Simulation summary

Formula; Symmetry; Case; Theory; Remark; net spin magnetic moment per cell [μB]; Largest local spin magnetic moment μ_spin [μB]
InGaAl2Se6; P1; Ti substituting for Al (site 1 of 2), 25% Ti; PBE0; -; 1; 0.888
Ge3N4; I-43d; neutral N vacancy, 28-atom cell; mBJ; -; 1; 0.140
Mg2GeSiO6; #146; substitutional Au impurity at the Mg site (Au_Mg) (site 2 of 2), 1 in 8; PBE; -; 1; 0.490
ordered Mg0.5Zn0.5O; #31; substitutional Mn impurity at the Zn site (Mn_Zn), 1 in 8; AM05; -; 5; 4.376
Hf3S4Se2; #164; substitutional As impurity at the S site (As_S) (site 1 of 2), 25% As; LDA; doubtful; 0.000; 0.000
wurtzite InP; #186; substitutional Ge impurity at the In site (Ge_In), 1 in 18; r2SCAN; doubtful; 0.250; 0.029
BeTeO4; #82; neutral Te vacancy (V_Te), 30-atom cell; r2SCAN; -; 2; 0.313
In2Ga2SSe3; #156; substitutional As impurity at the Se site (As_Se) (site 2 of 3), 8.33% As; HSE06+D3(BJ)-ATM; doubtful; 0.500; 0.103
alpha-VSO5; #85; neutral O vacancy (Vac_O) (1-fold site), 28-atom cell; LDA; -; 6; 2.163
CdZnAsCl; #160; neutral Zn vacancy (V_Zn), 28-atom cell; LDA; -; 0.002; 0.000
CdZn3S3Se; #6; substitutional Bi impurity at the Se site (Bi_Se), under +1% of biaxial strain in the (001) plane (on the ordered crystal's own axes), 1 in 4; PBEsol; doubtful: the moment doesn't fit the electron count, so bands are partly filled on this k-mesh; 0.850; 0.226
Na2LiF3; #164; substitutional Mn impurity at the Li site (Mn_Li), 1 in 4; PW91; doubtful: the moment doesn't fit the electron count, so bands are partly filled on this k-mesh; 4.375; 4.194
TiSiC2; #156; neutral C vacancy (V_C) (next to 3 Si and 1 Ti), 36-atom cell; PBE; doubtful: the moment doesn't fit the electron count, so bands are partly filled on this k-mesh; 1.555; 0.509
TiSnS3Se; #156; substitutional N impurity at the S site (N_S) (site 1 of 3), under +1.6% of biaxial strain in the (0001) plane, 1 in 12; r2SCAN+rVV10; doubtful; 0.424; 0.264
Na3OCl; #221; neutral Na vacancy (V_Na), 35-atom cell; LDA; -; 1; 0.240
ordered Sc0.75Al0.25N; #166; neutral Al vacancy (V_Al), 32-atom cell; PBEsol; doubtful: the moment doesn't fit the electron count, so bands are partly filled on this k-mesh; 0.843; 0.113
HfSi5N8; #82; neutral Si vacancy (V_Si) (site 2 of 2), 28-atom cell; PBEsol; doubtful: the cell, or its vacuum, may be too small for this result; 2; 0.398
B2PAs; #115; neutral H in an interstitial position (H_i), 32-atom cell; LDA; doubtful: the moment doesn't fit the electron count, so bands are partly filled on this k-mesh; 0.892; 0.412
WMoSe3Te; #156; neutral W vacancy (V_W), 24-atom cell; LAK; doubtful: the moment doesn't fit the electron count, so bands are partly filled on this k-mesh; 1.875; 0.370
Cs2Mg2Br3I3; #187; substitutional Al impurity at the Mg site (Al_Mg), 1 in 6; LDA; -; 1; 0.370
Sn3N4; I41/amd; In substituting for Sn (6-fold site), 1 in 12; r2SCAN; -; 0.998; 0.105
In2Ga3P3As2; #8; neutral P vacancy (V_P) (next to 1 Ga and 3 In), 30-atom cell; PBE; doubtful; 0.103; 0.016
SnGeP4O14; P1; Si substituting for P (site 3 of 4), 25% Si; PBE; -; 1; 0.219
thortveitite-type Cd2V2O7; -; substitutional F impurity at the O site (F_O) (site 1 of 3), 1 in 21; LDA+U; -; 1; 0.537